DFT results

DFT (LDA) gives Co4GeSi3 [R3] (+1% axial strain in the [0001] direction) an atomic volume of 11 Å³/atom.